DFT results

[PBEsol on HSE06 geometries] alpha-gallium(III) nitride, Zn on the Ga site paired with Mn on the Ga site, charge 0, spin 3/2, about Cs symmetry, nucleus: Ga with 4 N at 1.94 to 1.98 Å, 3.18 Å from the atom with the most spin, mean of 2 alike (remark: the isotropic part lacks core polarization): gallium-69 contact hyperfine constant = 14.2 MHz, ⁶⁹Ga anisotropic hyperfine parameter b (A∥ = a + 2b) = 0.97 MHz